DFT results

AuIn₂ (Fm3̄m, No. 225), (311)-oriented surface, 11.8 Å film by r²SCAN → surface energy γ 0.81 J m⁻²
Pb3SnSe3Te (P4mm), (110) surface, 6.3 Å film by HISS (remark: doubtful: it includes the strain energy of another functional's geometry) → surface energy γ 0.11 J m⁻²
ZrTiCoPd (P4mm), (110) surface, 8.3 Å film by HISS (remark: doubtful: it includes the strain energy of another functional's geometry) → surface energy γ 1.76 J m⁻²
Ge3SeTe2 (P3m1), (11-20) surface, 10.2 Å film by LAK (remark: doubtful: it includes the strain energy of another functional's geometry) → surface energy γ 0.27 J m⁻²
MgCdZnSe₃ (P3m1, No. 156), (112̄0)-oriented surface, 8.3 Å film by PET-OMAD-S (machine-learned potential) → surface energy γ 0.37 J m⁻²
Y₅CuGa₄ (P4/mmm, No. 123), (110)-oriented surface, 7.4 Å film by HISS (remark: doubtful: it includes the strain energy of another functional's geometry) → surface energy γ 1.11 J m⁻²
Ni₄Au₂Sn₇ (C2/m, No. 12), (100)-oriented surface, 6.6 Å film by PBEsol → surface energy γ 1.02 J m⁻²
TiMoC (R3m, No. 160), (112̄0)-oriented surface, 9.1 Å film by r²SCAN → surface energy γ 3.17 J m⁻²